{"compound": "trigonal Na2ThAs2(10-11) slab", "space_group": "P-3m1", "system": "6.9 Å thin film", "method": "r²SCAN+SOC", "ionization potential [eV]": 3.12}
{"compound": "rhombohedral MgZrO3(11-20) slab", "space_group": "R-3", "system": "10.7 Å thin film", "method": "r²SCAN+SOC", "ionization potential [eV]": 6.59}
{"compound": "monoclinic Ga2SSeTe(010) slab", "space_group": "Cm", "system": "7.8 Å thin film", "method": "HSE06", "ionization potential [eV]": 6.23}
{"compound": "SnGe2", "space_group": "I-4m2", "system": "(100) surface, 6.3 Å film, hydrogen-capped", "method": "r2SCAN", "ionization potential [eV]": 4.65}
{"compound": "HgGeS", "system": "slab cut parallel to the (11-20) plane, ≈9 Å thick, Ge → Sn substitution at the outermost Ge sites", "method": "r2SCAN", "ionization potential [eV]": 4.69}
{"compound": "orthorhombic SnS(010) slab", "space_group": "P2_12_12_1", "system": "8.9 Å thin film", "method": "r2SCAN", "ionization potential [eV]": 4.95, "measured": "SnS (Pnma): ionisation energy 4.71 eV (single crystal, 300 K, XPS)"}
{"compound": "cubic Cs2InCrI6(110) slab", "space_group": "Fm-3m", "system": "8.3 Å thin film", "method": "r2SCAN", "remark": "not the ground state", "ionization potential [eV]": 5.96}
{"compound": "orthorhombic Zn2SnO4(110) slab", "space_group": "Cmmm", "system": "4.8 Å thin film", "method": "SCAN+rVV10", "ionization potential [eV]": 6.34, "measured": "Zn2SnO4 (Fd-3m): ionisation energy 7.94 eV"}
{"compound": "tetragonal Zn2GeTe4(101) slab", "space_group": "I-42m", "system": "10.6 Å thin film", "method": "r2SCAN", "ionization potential [eV]": 5.40}
{"compound": "Zn5S4Te", "space_group": "I-4", "system": "(100) surface, 4.3 Å film", "method": "PBEsol", "ionization potential [eV]": 5.73}
{"compound": "monoclinic Sb6Se4Te5", "space_group": "C2/m", "system": "2D sheet, 2-layer-thick film", "method": "PBEsol+D3(BJ)", "ionization potential [eV]": 4.86}
{"compound": "orthorhombic CuGeO3", "system": "2D sheet, 2-layer-thick film", "method": "SCAN+rVV10", "remark": "not the ground state", "ionization potential [eV]": 6.98}